{"formula": "gaseous Zn(SiH3)2", "case": "name: bis(silyl)zinc", "xc": "ωB97M-V//ωB97X-D3(BJ)", "Zn 4s share of the extra electron's orbital in the relaxed anion [%]": 28, "Si 3p share of the extra electron's orbital in the relaxed anion [%]": 22, "H 1s share of the extra electron's orbital in the relaxed anion [%]": 8, "Si 3s share of the extra electron's orbital in the relaxed anion [%]": 8, "share of the extra electron's orbital in the relaxed anion that lies outside the free atoms' occupied shells [%]": 33, "root-mean-square radius of the extra electron's orbital in the relaxed anion [Å]": 2.5}
{"formula": "gaseous ZnF2", "case": "name: zinc difluoride", "xc": "ωB97M-V//ωB97X-D3(BJ)", "Zn 4s share of the extra electron's orbital in the relaxed anion [%]": 62, "F 2p share of the extra electron's orbital in the relaxed anion [%]": 14, "share of the extra electron's orbital in the relaxed anion that lies outside the free atoms' occupied shells [%]": 21, "root-mean-square radius of the extra electron's orbital in the relaxed anion [Å]": 1.9}
{"formula": "gaseous ZnH(OSiMe3)", "case": "name: hydrido(trimethylsiloxo)zinc", "xc": "ωB97M-V//ωB97X-D3(BJ)", "Zn 4s share of the extra electron's orbital in the relaxed anion [%]": 43, "H 1s share of the extra electron's orbital in the relaxed anion [%]": 21, "share of the extra electron's orbital in the relaxed anion that lies outside the free atoms' occupied shells [%]": 30, "root-mean-square radius of the extra electron's orbital in the relaxed anion [Å]": 2.1}
{"formula": "gaseous Zn(allyl)Cl", "case": "name: (allyl)chlorozinc", "xc": "ωB97M-V//ωB97X-D3(BJ)", "Zn 4s share of the extra electron's orbital in the relaxed anion [%]": 47, "C 2p share of the extra electron's orbital in the relaxed anion [%]": 19, "Cl 3p share of the extra electron's orbital in the relaxed anion [%]": 7, "share of the extra electron's orbital in the relaxed anion that lies outside the free atoms' occupied shells [%]": 22, "root-mean-square radius of the extra electron's orbital in the relaxed anion [Å]": 2.4}
{"formula": "gaseous Zn(NEtMe)2", "case": "name: bis(ethylmethylamido)zinc", "xc": "ωB97M-V//ωB97X-D3(BJ)", "remark": "the ion is at best metastable", "Zn 4s share of the extra electron's orbital in the relaxed anion [%]": 46, "N 2p share of the extra electron's orbital in the relaxed anion [%]": 15, "N 2s share of the extra electron's orbital in the relaxed anion [%]": 5, "share of the extra electron's orbital in the relaxed anion that lies outside the free atoms' occupied shells [%]": 28, "root-mean-square radius of the extra electron's orbital in the relaxed anion [Å]": 2.3}
{"formula": "gaseous ZnMe", "case": "name: methylzinc", "xc": "ωB97M-V//ωB97X-D3(BJ)", "Zn 4s share of the extra electron's orbital in the relaxed anion [%]": 50, "C 2p share of the extra electron's orbital in the relaxed anion [%]": 24, "C 2s share of the extra electron's orbital in the relaxed anion [%]": 7, "share of the extra electron's orbital in the relaxed anion that lies outside the free atoms' occupied shells [%]": 18, "root-mean-square radius of the extra electron's orbital in the relaxed anion [Å]": 2.4}
{"formula": "gaseous Zn(OiPr)2", "case": "name: diisopropoxozinc", "xc": "ωB97M-V//ωB97X-D3(BJ)", "Zn 4s share of the extra electron's orbital in the relaxed anion [%]": 54, "O 2p share of the extra electron's orbital in the relaxed anion [%]": 14, "share of the extra electron's orbital in the relaxed anion that lies outside the free atoms' occupied shells [%]": 24, "root-mean-square radius of the extra electron's orbital in the relaxed anion [Å]": 2.0}
{"formula": "gaseous Zn(OSiMe3)", "case": "name: (trimethylsiloxo)zinc", "xc": "ωB97M-V//ωB97X-D3(BJ)", "Zn 4s share of the extra electron's orbital in the relaxed anion [%]": 75, "O 2p share of the extra electron's orbital in the relaxed anion [%]": 12, "share of the extra electron's orbital in the relaxed anion that lies outside the free atoms' occupied shells [%]": 8, "root-mean-square radius of the extra electron's orbital in the relaxed anion [Å]": 2.0}
{"formula": "gaseous ZnEt(SH)", "case": "name: ethyl(sulfanyl)zinc", "xc": "ωB97M-V//ωB97X-D3(BJ)", "Zn 4s share of the extra electron's orbital in the relaxed anion [%]": 42, "C 2p share of the extra electron's orbital in the relaxed anion [%]": 10, "S 3p share of the extra electron's orbital in the relaxed anion [%]": 9, "C 2s share of the extra electron's orbital in the relaxed anion [%]": 4, "share of the extra electron's orbital in the relaxed anion that lies outside the free atoms' occupied shells [%]": 32, "root-mean-square radius of the extra electron's orbital in the relaxed anion [Å]": 2.4}